Calculated properties

- AlPt5Fe3 [#5]: r2SCAN largest atomic moment 3.26 μB, magnetisation 0.96 T, size of the spin polarisation at Fermi level 18 %, lead of parallel spins over the best other order 71 meV per magnetic atom
- Al6AuLa [#123]: r2SCAN with the RPA's correction mean energy of a set of vacancies with the RPA's correction 0.47 eV
- Zn2SiO4 [I-42d]: QSGW with the vertex band gap by QSGW with the vertex 6.66 eV, least direct gap by QSGW with the vertex 6.74 eV [expt.: Zn2SiO4 (willemite, R-3): band gap 5.4 eV]
- BiPbKTeO6 [#4]: HSE06 computed least direct gap 3.38 eV, computed band gap with spin-orbit coupling 2.50 eV
- Sr3V2O9 [#8]: r2SCAN energy of formation -2.83 eV per atom
- Ga3Cu3Si5P8S4 [#82]: HSE06 computed band gap 1.89 eV
- CuGa14TaN16 [Pmm2]: r2SCANh computed band gap with spin-orbit coupling 1.15 eV, density 6.53 g/cm³, energy above competing phases 88 meV/atom
- Sn3TiO8 [#25]: r2SCAN binding energy of a hydrogen-like donor 25.8 meV, orbital radius of a hydrogen-like donor 16.6 Å, static permittivity that screens a point charge 16.6